Calculated properties

[HSE06, with the vacuum from r2SCAN] Ag2CdO4(001) slab in I41/a, against: water: HSE06 ionisation potential (IP) = 7.16 eV, electron affinity χ calculated with HSE06 = 5.01 eV